formula, case, method, remark, result
Pt(111)/w-Al0.67Sc0.33N(0001)/Pt(111) capacitor in short circuit, "8 cation planes thick, ordered alloy with zigzag chains of the rarer cation, fcc Pt strained to fit the film, abrupt single-domain model, polarized from bottom to top, with one N vacancy in the layer of cation plane 7 from the bottom, one per 55 Å², neutral cell", PBEsol on r2SCAN+rVV10 geometries, not checked against measurements, uncorrected vacancy formation energy referenced to N2 at 0 K 3.37 eV
Mo(110)/w-Al0.67Sc0.33N(0001)/Mo(110) capacitor in short circuit, "8 cation planes thick, ordered alloy with zigzag chains of the rarer cation, bcc Mo strained to fit the film, abrupt single-domain model, polarized from bottom to top, with one N vacancy in the layer of cation plane 5 from the bottom, one per 83 Å², neutral cell", PBEsol with a finer k-mesh on r2SCAN+rVV10 geometries, not checked against measurements, uncorrected vacancy formation energy referenced to N2 at 0 K 4.29 eV
polar o-phase (Pca21) Hf0.5Zr0.5O2 (111) layer between two grounded Ir (111) contacts, "6 cation planes thick, ordered alloy, fcc Ir strained to fit the film, abrupt single-domain model, polarization counted from cubic fluorite, polarized from bottom to top, with one O vacancy in the outermost layer at the bottom interface, one per 45 Å², neutral cell", r2SCAN+rVV10, not checked against measurements, uncorrected vacancy formation energy referenced to O2 at 0 K 2.99 eV; Bader electron transfer ΔN (defect → bottom-electrode atoms) 0.93; electron donation from the defect to the top electrode (TE) atoms by Bader partitioning 0.00
ferroelectric orthorhombic (Pca2_1) Hf0.5Zr0.5O2(001) sandwiched between CoAl(110) electrodes under short-circuit conditions, "8 cation planes thick, ordered alloy, CsCl-type CoAl strained to fit the film, abrupt single-domain model, polarization counted from cubic fluorite, polarized from bottom to top, with one O vacancy in the outermost layer at the top interface, one per 79 Å², neutral cell", RPBE on r2SCAN+rVV10 geometries, not checked against measurements; the electrode is strained by up to 6.9%; the defect may be spread over several sites, uncorrected vacancy formation energy referenced to O2 at 0 K 3.64 eV